DFT-r2SCAN run on Ba3InSe4Br in Fmmm, Cl substituting for Br, 1 in 4 finished: lattice parameter a = 12.32 Å, b = 12.32 Å, c-axis length = 15.10 Å, doped-site bond distance d_avg, averaged over the 4 nearest neighbours = 3.250 Å, relative change in mean atomic volume = -0.569 %
DFT-PBEsol run on La5Ir2 in C2/c, No. 15, (001) surface plane, 7.3 Å slab finished: WF = 3.02 eV
DFT (LDA) run on In7N6As in P1, No. 1, V_N[0] (site 3 of 6), 28-atom cell, chemical potentials of the pure elements (remark: doubtful: it includes the strain energy of another functional's geometry) finished: formation energy = 2.07 eV
DFT-HSE06 run on AuGa in Pnma, No. 62, Ni_Au, site fraction 1/16 finished: density of states within about 0.4 eV of the Fermi energy = 0.217 states/eV per atom